First-principles data

orthorhombic ordered Ba₀.₅Sr₀.₅CaSn in Pmn2₁, strained +5.4% in shear between [001] and [100]; DFT-PBEsol (remark: doubtful: the gap is so narrow that the bands may be inverted); hole eff. mass (directional harmonic avg.) 0.376 m₀
rhombohedral ordered Ge₀.₂₅Si₀.₇₅ in R3m; DFT-PBE; length of lattice vector a 3.919 Å; unit-cell parameter c 19.20 Å; mass density 3.061 g/cc; mean nearest-neighbour (NN) spacing 2.384 Å
tetragonal ordered Hf₀.₇₅Zr₀.₂₅O₂ in P4̄2m, (001) in-plane biaxial strain of +2.4%; DFT-PBE; cell volume per atom 11.8 A^3/atom
SnF4 in I4/mmm, at 2 GPa; MS2; calculated direct gap E_g,dir 4.025 eV